Calculations on Si_P in Rb4CdP2 (R-3m) (on 1 of 8 sublattice sites) with DD-RSH-CAM (remark: doubtful) yield a calculated max. energy gap near EF of 1.236 eV and a calculated energy of the lowest unoccupied state relative to the highest occupied state of 1.236 eV.

Calculations on MgHg3Zn2S6 (Cm) with HSE12 yield a calculated max. energy gap near EF of 2.172 eV and a calculated energy of the lowest unoccupied state relative to the highest occupied state of 2.172 eV.

Calculations on V_Mg^{×} (site 1 of 2) in Mg4ZrNb3N8 (R-3m) (32-atom cell, chemical potentials of the pure elements) with r2SCAN yield a formation enthalpy of 2.9 eV.

With HSE06, we obtain for Cu_Zn in zinc peroxide (Pa-3) (on 1 of 16 sublattice sites) (remark: doubtful: it includes the strain energy of another functional's geometry) a substitution energy E_sub of 1.8 eV.